At the DFT-HSE06 level, Y on Hf's site next to Y on Hf's site in HfSiO4 (space group I41/amd) (in its lowest form at each charge) (remark: the supercell may bias an open shell's anisotropy; not checked against measurements) shows a lowest principal elastic dipole moment at charge -1 and EF = Ev (positive sign: defect expands the lattice) of 24.9 eV, an intermediate principal value of the force dipole tensor (elastic dipole, positive for dilation of the crystal) in the -1 charge state, EF at the valence band top of 26.7 eV and a largest principal value of the elastic dipole tensor in charge state -1 with the Fermi level at the VBM (positive for lattice expansion) of 28.3 eV.